DFT results

We ran LAK on PtPdNi2Si2 [P4mm] and found that its formation enthalpy is -0.57 eV/atom.
We ran HSE06 on KLiAg3NBr2 [R3m, rhombohedral] (remark: doubtful: it includes the strain energy of another functional's geometry) and found that its formation enthalpy is -0.29 eV/atom.
We ran HSE06 on intermetallic TiCu3In2 [P4/mmm, tetragonal] (remark: doubtful: it includes the strain energy of another functional's geometry) and found that its formation enthalpy is -0.03 eV/atom.
When intermetallic VWRhPd [Pmmm, orthorhombic] is calculated with LDA, the formation enthalpy is -0.19 eV/atom.
When Ta5VCN5 [P3m1, trigonal] is calculated with r²SCAN+SOC, the formation enthalpy is -1.13 eV/atom.
We ran r2SCAN on barium strontium indium oxide (Ba2SrInO) [P4/mmm, tetragonal] and found that its formation enthalpy is -1.41 eV/atom.
When hafnium zirconium titanium nitride (Hf2ZrTiN4) [Cmmm, orthorhombic] is calculated with vdW-DF-C09 (remark: doubtful: it includes the strain energy of another functional's geometry), the formation enthalpy is -2.24 eV/atom.
When SnGeSSe [R3m] is calculated with SCAN (remark: doubtful: it includes the strain energy of another functional's geometry), the formation enthalpy is -0.29 eV/atom.